Simulation summary

α-cristobalite SiO2(101) with 4.9 single silanols per nm², reaction O-H* + Pd(acac)2 → O-Pd(acac)* + Hacac (first ligand exchange), 1.63 nm² cell; HSE06-D3(BJ)//r2SCAN+rVV10 with a ωB97M-V cluster correction (remark: not checked against measurements); adsorption energy before reaction (negative if bound): -1.62 eV; reaction energy (from the separated reactants to the separated products): 0.96 eV; reaction energy (from the separated reactants to the adsorbed products, before desorption): -0.90 eV; desorption energy of the gaseous product: 1.86 eV